SevenNet-l3i5 (machine-learned potential) predicts that Sr2NiSi3 (#25) has a lowest optical phonon at the zone centre (negative if imaginary) of 80.33 cm⁻¹. PET-OMAD-S (machine-learned potential) gives CaZrTiPt2 (I-4m2) a shear modulus (Hill average) of 30.32 GPa, a Young's modulus (Hill average) of 83.53 GPa, an elastic constant C11 of 171.1 GPa, an elastic constant C12 of 77.92 GPa, an elastic constant C13 of 92.97 GPa and an elastic constant C33 of 152.0 GPa. GGA-PBEsol gives ReAg8 (#139) (remark: without LO-TO splitting) a top optical phonon of 166 cm⁻¹. r²SCAN predicts that SrSiO3 (#221) (+3% strain along the [110] axis, no transverse cell relaxation) has a mean distance to the nearest neighbour of 1.994 Å, a shortest distance from Sr to its first shell of neighbours of 2.590 Å and a longest distance from Sr to its first shell of neighbours of 2.667 Å.